First-principles data

GW (G0W0@r²SCAN) gives triclinic Cl4GaHg (space group P-1, no. 2) (uniaxial strain ∥ [100]: -2.4%) a computed minimum direct band gap of 5.355 eV.

DD-RSH-CAM predicts that tetragonal LiRbTe2Zn (space group I-4m2, no. 119) has a computed minimum direct band gap of 2.949 eV.

rev-vdW-DF2 predicts that monoclinic C5FeS5 (space group C2/c, no. 15) (under 2 GPa pressure) has a computed minimum direct band gap of 1.807 eV.

QSGW predicts that cubic HfKO6TiY (space group F-43m, no. 216) has a computed minimum direct band gap of 4.863 eV.

HSE06 hybrid DFT predicts that trigonal Al4As5In2Sb (space group P3m1, no. 156) (under 2 GPa pressure) has a computed minimum direct band gap of 1.307 eV.

HSE06 hybrid DFT gives tetragonal Cl4GaLi (space group I-4, no. 82) (under 1 GPa pressure) a computed minimum direct band gap of 6.304 eV.

rev-vdW-DF2 predicts that HfSn4Se10 (space group P-3m1) (+0.5% biaxial strain in the (0001) plane) has a computed minimum direct band gap of 0.761 eV.

HSE06+D3 gives hexagonal BF15O3Te3 (space group P6_3/m, no. 176) ((0001)-plane biaxial strain: +3%, cell clamped out of plane) a computed minimum direct band gap of 6.471 eV, a strain energy of 0.874 meV/atom and a ⟨σ_∥⟩ (tension positive) of 0.824 GPa.

DFT (PBEsol) gives cubic F6NaSb (space group Fm-3m, no. 225) a computed minimum direct band gap of 5.017 eV.

DD-RSH-CAM gives trigonal INiO6Rb (space group P312, no. 149) (under 3 GPa pressure) a computed minimum direct band gap of 4.807 eV and a median optical transition energy of 8.716 eV.

DD-r²SCANH gives orthorhombic BaH4O4P2 (space group Ccce, no. 68) a computed minimum direct band gap of 8.545 eV.

rVV10 gives tetragonal AlCuGa4Te8 (space group P-42m, no. 111) (uniaxial strain ∥ [001]: +1.5%) a computed minimum direct band gap of 0.268 eV.

GLLB-SC predicts that monoclinic Br2I6NbTa (space group C2, no. 5) has a computed minimum direct band gap of 0.696 eV.

HSE06 hybrid DFT gives monoclinic CKN5O2 (space group P2_1/c, no. 14) a computed minimum direct band gap of 4.293 eV.

r2SCAN meta-GGA predicts that monoclinic Ge4SSeTe2 (space group C2/m, no. 12) (with the lattice vectors of Sn4SSeTe2) has a computed minimum direct band gap of 0.425 eV.

AM05 gives cubic Cu3LiTe4Zr (space group P-43m, no. 215) (+1.2% [001]/[110] shear strain) a computed minimum direct band gap of 1.816 eV.